r²SCAN predicts that Fe on Ga's site next to interstitial Li in wurtzite GaN (P63mc) (charge 0, Cs symmetry, local vibrational mode: the 5th highest of 6, mostly of atoms other than the defect's Li, in a phonon gap) has a share of the mode's kinetic energy (on an N 1.88 Å from the defect's Li, the higher in share of 2 such) of 0.42, a share of the mode's kinetic energy (on an N 1.88 Å from the defect's Li, the lower in share of 2 such) of 0.40, a share of the mode's kinetic energy (on a Ga 2.33 Å from the defect's Li) of 0.02, a share of the mode's kinetic energy (on the defect's Li) of 0.02, a share of the mode's kinetic energy (on a Fe 2.34 Å from the defect's Li) of 0.02 and a share of the mode's kinetic energy (on a Ga 2.36 Å from the defect's Li) of 0.02.